We ran LDA on K8 O12 Si3 Sn1 [Pm] (remark: doubtful: the cell and its end members may not have kept one structure) and found that its excess enthalpy over a mechanical mixture of Pnma K2SnO3 and Pnma K2SiO3 is 41.54 meV atom⁻¹.
When K8 O12 Si1 Sn3 [Pm] is calculated with SevenNet-0+D3(BJ) (machine-learned potential) (remark: doubtful: the cell and its end members may not have kept one structure), the excess enthalpy over a mechanical mixture of Pnma K2SnO3 and Pnma K2SiO3 is 28.22 meV atom⁻¹.